DFT-PBEsol gives orthorhombic Cs2PbO3 (Cmc21, No. 36) (P = 4 GPa) a d_max from Cs to its first coordination shell of 3.254 angstrom and a relative volume variation of -7.688 %.

DFT-PBE gives orthorhombic CsAlSeTe (Fmmm, No. 69) a d_max from Cs to its first coordination shell of 3.902 angstrom.